crystal & space group & case & functional & remark & result \\
\hline
Cu$_{2}$HgIn$_{2}$S$_{5}$ & Cm & point defect Cu$_{\mathrm{In}}$, 2a site (0.79, 0, 0.81), most favorable growth conditions for the defect & r²SCAN with HSE06 band edges & further charges may be stable & formation energy with Fermi level at valence band top (charge 0) 1.20 eV; formation energy with Fermi level at valence band top (charge -1) 1.23 eV; formation energy with Fermi level at valence band top (charge -2) 1.33 eV \\
CdSiP$_{2}$ chalcopyrite & - & point defect P$_{\mathrm{i}}$, at the chemical potential limit most favorable to the defect & r²SCAN with HSE06 band edges & - & formation energy with Fermi level at valence band top (charge +3) 2.04 eV; formation energy with Fermi level at valence band top (charge +2) 1.77 eV; formation energy with Fermi level at valence band top (charge +1) 2.04 eV; formation energy with Fermi level at valence band top (charge 0) 2.89 eV; formation energy with Fermi level at valence band top (charge -1) 4.33 eV \\
MgNH & P6/m & point defect V$_{\mathrm{N}}$, 6j site, fractional coordinates 0.14, 0.63, 0, in equilibrium with the competing phases the host would decompose into & r²SCAN with HSE06 band edges & further charges may be stable & formation energy with Fermi level at valence band top (charge +1) -1.62 eV; formation energy with Fermi level at valence band top (charge 0) 1.77 eV \\
AgBiSCl2 & Cmcm & O on Cl's site, in the growth that favours it most & r²SCAN with HSE06 band edges & further charges may be stable & formation energy with Fermi level at valence band top (charge -1) 1.89 eV \\
BaMg$_{2}$P$_{2}$ & P-3m1 & point defect Cr$_{\mathrm{Mg}}$, at the chemical potential limit most favorable to the defect & r²SCAN+rVV10 with HSE06 band edges & - & formation energy with Fermi level at valence band top (charge +3) 0.13 eV; formation energy with Fermi level at valence band top (charge +2) -0.32 eV; formation energy with Fermi level at valence band top (charge +1) 0.15 eV; formation energy with Fermi level at valence band top (charge 0) 0.98 eV; formation energy with Fermi level at valence band top (charge -1) 2.27 eV \\
Ti$_{3}$O$_{3}$N$_{2}$ & Cmcm & point defect C$_{\mathrm{O}}$, Wyckoff 4c, x = 0, y = 0.75, z = 0.25, at equilibrium with the competing phases the host would decompose into & r²SCAN with HSE06 band edges & further charges may be stable & formation energy with Fermi level at valence band top (charge -2) 7.24 eV \\
Ag3NSeO3 & R3c & C on O's site, in equilibrium with the phases into which the crystal would decompose & r²SCAN with HSE06 band edges & - & formation energy with Fermi level at valence band top (charge +2) 2.53 eV; formation energy with Fermi level at valence band top (charge +1) 3.04 eV; formation energy with Fermi level at valence band top (charge 0) 4.05 eV \\
Cd4BeS5 & I-4 & In on Cd's site, in the growth that favours it most & r²SCAN with HSE06 band edges & further charges may be stable & formation energy with Fermi level at valence band top (charge +1) -1.74 eV; formation energy with Fermi level at valence band top (charge -1) 3.78 eV \\
Y2O2Te & I4/mmm & Co on Y's site, in the growth that favours it most & r²SCAN with HSE06 band edges & - & formation energy with Fermi level at valence band top (charge -1) 2.61 eV; formation energy with Fermi level at valence band top (charge -2) 4.28 eV \\
CuAlTeSe & Cc & point defect V$_{\mathrm{Te}}$, at the chemical potential limit most favorable to the defect & r²SCAN with HSE06 band edges & further charges may be stable & formation energy with Fermi level at valence band top (charge +2) 1.62 eV; formation energy with Fermi level at valence band top (charge +1) 2.67 eV; formation energy with Fermi level at valence band top (charge 0) 2.69 eV; formation energy with Fermi level at valence band top (charge -1) 4.71 eV; formation energy with Fermi level at valence band top (charge -2) 6.09 eV \\
Ag2MgSiTe4 & I-42m & Sr on Ag's site, in the growth that favours it most & r²SCAN+rVV10 with HSE06 band edges & further charges may be stable & formation energy with Fermi level at valence band top (charge +1) 1.13 eV; formation energy with Fermi level at valence band top (charge -1) 3.77 eV \\
MgZnSn$_{2}$As$_{4}$ & I-4 & point defect V$_{\mathrm{Mg}}$, at the chemical potential limit most favorable to the defect & r²SCAN+rVV10 with HSE06 band edges & further charges may be stable & formation energy with Fermi level at valence band top (charge +1) 1.61 eV; formation energy with Fermi level at valence band top (charge 0) 2.02 eV; formation energy with Fermi level at valence band top (charge -2) 2.76 eV \\